DFT results

* monoclinic Ga2S3 (space group Cc), P on S's site: r²SCAN, against HSE06's band edges donor energy level below the bottom of the conduction band 2.02 eV, acceptor ionization energy 1.93 eV, ionization energy of the deepest defect level, measured from the nearer band edge 1.01 eV, acceptor-related photoluminescence band maximum ħω_max 1.53 eV, classical carrier capture barrier ΔE_b 1.47 eV
* wurtzite AlSb (space group P6₃mc), interstitial hydrogen atom: r²SCAN+rVV10, against HSE06's band edges donor energy level below the bottom of the conduction band 1.19 eV, acceptor ionization energy 0.45 eV, ionization energy of the deepest defect level, measured from the nearer band edge 0.45 eV, formation energy of H_i⁺ at the VBM 1.53 eV